{"formula": "the aqueous cleavage of the Si-O bond of SiF3-OAl(OH)2(H2O) (a cluster model of a silicate of Al) by HF2⁻", "case": "3 further explicit waters, etchant at 1 mol/L, associative path", "xc": "ωB97M-V/C-PCM//B3LYP-D4", "remark": "this method missed its lab check; includes the metal's uptake of water; the metal may hold too few waters; forms with a further bridge, which can be much lower, were left out", "relative Gibbs energy of TS4 (Si-O bond breaking, 25 °C, separated reactants set to zero) [kJ/mol]": -15.1, "G_rel of the product complex (25 °C, reference: infinitely separated reactants) [kJ/mol]": -27.0}
{"formula": "the gas-phase dissociation BH2(NiPr2)⁺ → BH2⁺ + NiPr2", "xc": "ωB97M-V//ωB97X-D3(BJ)", "remark": "not checked against measurements", "dissociation energy at 0 K [eV]": 5.17}
{"formula": "amorphous Ga-Zn oxide (Ga:Zn = 1:2)", "case": "Ga atom (neighbours O at 1.84, 1.87 and 1.89 Å; nearest metal Zn at 2.57 Å; 2.09 Å from the defect) with the most spin in its sphere at an O vacancy (charge +1; the missing O was bonded to 2 Ga and 1 Zn; nearest metals Zn at 1.4 Å, Ga at 2.1 Å, Ga at 2.5 Å, Ga at 2.7 Å and Ga at 3.3 Å)", "xc": "r²SCAN", "remark": "a learned potential made the glass; this form is never the stable one in HSE06", "atomic s spin population ρs in the PAW sphere [electrons]": 0.095, "p contribution to the atom's net spin in its projector augmented-wave (PAW) sphere [electrons]": 0.118, "on-site d spin population (PAW sphere) [electrons]": 0.006}
{"formula": "gas-phase dissociative electron attachment e⁻ + FeCpEt(CO)2 → FeCpEt(CO)⁻ (rearranged) + CO", "xc": "ωB97M-V//ωB97X-D3(BJ)", "remark": "not checked against measurements; the double hybrid and the other functionals disagree", "0 K thermochemical threshold energy [eV]": 0.17}
{"formula": "non-crystalline Ga-Zn oxide of metal composition Ga:Zn = 2:1", "case": "O atom (neighbours Ga at 1.86 Å (which has 4 O), Zn at 2.03 Å (4 O), Zn at 2.05 Å (4 O), Zn at 2.11 Å (5 O)), undefected host, quenched structure no. 5, broadening width 1 eV, energies corrected to reproduce the experimental peak in ZnO", "xc": "LAK with a full core hole on r²SCAN geometries", "remark": "not checked against measurements; a learned potential made the glass", "σ_peak (O K-edge absorption, 1st of 2 peaks) [Mb]": 1.20, "O K-edge XAS intensity at the top of peak 2 of 2 (as a cross section) [Mb]": 0.68}
{"formula": "CH3NCHC(CH2)OH* dissociation to CH3NCHC(CH2)O* and H* on NiSi(010) with mixed Ni/Si termination (indexed with b < a < c)", "xc": "rev-vdW-DF2", "remark": "not checked against measurements", "surface reaction energy ΔE, each adsorbate in its own cell [eV]": -0.87}
{"formula": "cubic yttrium oxide", "sg": "Ia-3", "case": "substitutional Cu impurity at the Y site (CuY), charge 0, spin 1, on the Y site with 6 O at a mean 2.28 Å, about S6 symmetry, nucleus: Cu with 6 O at 2.13 Å, part of the defect and with the most spin", "xc": "PBEsol on HSE06 geometries", "remark": "transition-metal guests' couplings missed their lab check; much of the isotropic part may be the PAW potential's error; the orbital term is left out, and may be large", "A_iso(⁶³Cu) [MHz]": -187}
{"formula": "acetylacetone (enol) adsorbed on GaN(0001), with H on three in four of the top Ga atoms", "case": "coverage 0.95 × 10¹⁴ cm⁻², molecular state", "xc": "RPBE-D3//r²SCAN+rVV10", "remark": "not checked against measurements; the slab has an unscreened polarization field; at best metastable, as a reacted form is lower in r2SCAN+rVV10; a bond of the surface opens", "E_ads (negative for stable adsorption) [eV]": -1.28}
{"formula": "amorphous In-Ga oxide (In:Ga = 1:2)", "case": "O atom (bonded to 1 In and 2 Ga; 3.42 Å from the defect) at an O vacancy (charge 0; the missing O was bonded to 1 In and 2 Ga; nearest metals In at 1.6 Å, Ga at 1.7 Å, Ga at 2.4 Å, Ga at 3.2 Å and Ga at 3.7 Å)", "xc": "r²SCAN", "remark": "not checked against measurements; a learned potential made the glass; with the core hole its sign may differ", "initial-state O 1s core-level binding energy shift relative to the O average in the defect-free film [eV]": 0.14, "change in the atom's initial-state O 1s binding energy on introducing the defect [eV]": -0.12}
{"formula": "Ge(111):H with one H per top Ge", "case": "etch step (*Ge)GeCl3 + Cl(g) → *Ge• + GeCl4(g) (Cl• breaking the last Ge-Ge back bond), 1.25 nm^2 surface supercell", "xc": "RPBE//r²SCAN+rVV10", "remark": "r2SCAN+rVV10 missed its lab check on barriers; a barrierless path may exist; any barrier to the etchant's arrival is left out; its electronic state is in doubt; semilocal DFT tends to lower or remove radicals' barriers; the saddle covers only a later part of the step; without the halogen atom's spin-orbit coupling", "apparent activation barrier relative to the separated reactants [eV]": -1.25}
{"formula": "bare α-Al2O3(0001)", "case": "Cl atom (in Cl3Si; bonded to Si, and to Al of the surface; one of 2 alike) of the adsorbed product of the step SiCl3* → SiCl2* + Cl* (earlier: Si2Cl6 dissociates at its bond to SiCl3; SiCl3 = trichlorosilyl), coverage 0.73 per nm²", "xc": "r²SCAN on r²SCAN+rVV10 geometries", "remark": "the product may have lower forms", "ground-state q_Bader(Cl) [e]": -0.75, "Q_Bader of Cl (final state, incl. core-hole charge) [e]": -0.02, "Bader electrons gained by the adsorbate upon core-hole creation (overestimates the charge transfer)": 0.14, "range (max − min) of Cl 2p3/2 shifts over like atoms in the initial-state approximation [eV]": 0.16}
{"formula": "rutile tin dioxide", "sg": "P4_2/mnm", "case": "In-In pair (InSn–InSn), charge -1, spin 1/2, about Cs symmetry, nucleus: In with 6 O at 2.09 to 2.25 Å, part of the defect, 2.25 Å from the atom with the most spin", "xc": "r²SCAN on HSE06 geometries", "remark": "the isotropic part lacks core polarization", "Fermi contact hyperfine parameter a of ¹¹⁵In [MHz]": -60.6, "anisotropic ¹¹⁵In hyperfine interaction constant b (A∥ = a + 2b) [MHz]": -1.84}